{"compound": "α-cristobalite SiO2(101) with 4.9 single silanols per nm²", "system": "O atom (in C8H12HfNO2; bonded to C and Hf; accepting an H bond from O; one of 2 alike) of the adsorbed product of the step O-Hf(C5H5)(NMe2)2* + HCOOH → O-Hf(C5H5)(NMe2)(O2CH)* + HNMe2 (earlier: HfCp(NMe2)3 binds at O-H and loses NMe2 as HNMe2), coverage 0.61 per nm²", "method": "PBEsol ΔSCF on r2SCAN+rVV10 geometries", "remark": "its lab check passed, but had no case like this; the product may have lower forms", "binding energy Eb of the oxygen 1s level with respect to the vacuum level of the surface without adsorbates (calibrated to one measured line) [eV]": 538.04, "O 1s core-level shift with respect to the substrate line [eV]": 0.10}
{"compound": "am-HfO2 with a surface OH concentration of 6.7 per nm²", "system": "surface O atom (bonded to 2 Hf; accepting an H bond from N; 1.4 Å below the adsorbate-free surface's top heavy atom) beside reacted Zr(NMe2)4 (turned into C8H25N4Zr (with H from the slab, on Hf and O)), surface coverage 0.84 nm⁻²", "method": "r2SCAN ΔSCF on r2SCAN+rVV10 geometries", "remark": "its lab check passed, but had no case like this; one small patch, and a learned potential made the glass; other products may be lower", "binding energy Eb of the oxygen 1s level with respect to the vacuum level of the surface without adsorbates (calibrated to one measured line) [eV]": 534.21, "O 1s core-level shift with respect to the substrate line [eV]": -0.13, "initial-state contribution to the substrate-referenced oxygen 1s binding-energy shift [eV]": -0.17, "screening component of the substrate-referenced oxygen 1s binding-energy shift [eV]": 0.04}